Computed values

At the hybrid DFT (HSE06) level, SrSnN<sub>2</sub> (R-3m) shows a net magnetic moment of 0.00 μB/atom.
According to DFT (r2SCAN), Y<sub>2</sub>S (P4/nmm) has a volume of 25.8 Å³/atom.
According to DFT (r2SCAN), LiMo<sub>3</sub>Se<sub>3</sub> (P6<sub>3</sub>/m) has a density of 5.65 g/cm³ and a cohesive energy of 4.42 eV/atom.
At the DFT (r2SCAN) level, Na<sub>2</sub>Nb<sub>2</sub>O<sub>5</sub>F<sub>2</sub> (I4<sub>1</sub>md) shows a net magnetic moment of 0.00 μB/atom.